DFT results

Si(111):H (1 H per top Si), etch step (*Si)3Si• + Br2(g) → (*Si)3SiBr + Br(g) (the dangling bond taking Br from Br2), 1.15 nm² slab model
functional: HSE06-D3(BJ)//r2SCAN+rVV10
remark: not checked against measurements; without the halogen atom's spin-orbit coupling
energy of reaction for infinitely separated reactants and products: -1.54 eV

hydrogenated amorphous SiCN with 39 atomic percent hydrogen (simulated as Si₃₆N₂₂C₂₈H₅₄), reaction Si-C + H2S → Si-SH + H-C of one molecule with one Si-C bond, at a representative 1.85 Å Si–C bond, attacked Si coordinated by 1 H, 1 N and 2 C, leaving C by 1 H and 3 Si at 106°, 110° and 116° to the bond
functional: r2SCAN on r2SCAN+rVV10 geometries
remark: the same calculation in r2SCAN+rVV10 missed its lab check on reaction energies; the glass is a bond-switching model
energy change on reaction, starting from the free gas and the gas-free glass (negative when favoured): 1.59 eV

methyl-terminated OSG (SiCOH) with Me/Si ≈ 0.67 (Si₂₇C₁₈O₄₅H₅₄ cell), reaction Si-O + HCl → Si-Cl + H-O of one molecule with one Si-O bond, averaged over 3 representative bonds
functional: r2SCAN on r2SCAN+rVV10 geometries
remark: the same calculation in r2SCAN+rVV10 missed its lab check on reaction energies; the glass is a bond-switching model
energy change on reaction, starting from the free gas and the gas-free glass (negative when favoured): 0.70 eV

the reaction Ru(acac)* → Ru* + acac* on Ru(10-15), acac: acetylacetonate
functional: RPBE//rev-vdW-DF2
remark: this method puts whole depositions too far uphill
ΔE_rxn (species adsorbed separately): -0.24 eV